Computed values

When rutile O2W(100) (#136) (slab thickness = 7.5 Å) is calculated with PBE, the surface energy is 1.54 J/m². We ran PBEsol on NaCl-type SeSn(001) (slab thickness = 9.1 Å) (remark: doubtful: it includes the strain energy of another functional's geometry) and found that its surface energy is 0.31 J/m². When Cu2Te2Tl(100) (#139) (slab thickness = 3.9 Å) is calculated with MACE-MPA-0 (machine-learned potential), the surface energy is 0.14 J/m². We ran PBEsol on CuAu-type BiLi(110) (slab thickness = 11.8 Å) and found that its surface energy is 0.43 J/m².